Computed values

* CaCu2Si2 [I4/mmm], at 16 GPa: AM05 density of states within about 0.2 eV of the Fermi level 0.285 states/eV per atom
* orthorhombic LaNi4Si [Cmmm, No. 65]: PBEsol lattice constant a 5.165 Å, lattice constant b 8.196 Å, lattice constant c 3.945 Å, density 7.989 g/cm³, mean distance to the nearest neighbour 2.455 Å